Calculated properties

## Ca2Au4InGe3 (space group P-4m2)
r2SCAN results
total DOS at the Fermi energy calculated with SOC: 0.36 per eV per atom

## In5I5Br (space group C2/m)
r²SCAN+rVV10 results
total DOS at the Fermi energy calculated with SOC: 0.26 per eV per atom

## Ca2Pt3Al9 (space group Cmcm)
r2SCAN results
total DOS at the Fermi energy calculated with SOC: 0.15 per eV per atom
cohesion energy calculated with SO coupling: 4.57 eV/atom

## LaRhAuGe2 (space group P4/nmm)
r2SCAN results
total DOS at the Fermi energy calculated with SOC: 0.45 per eV per atom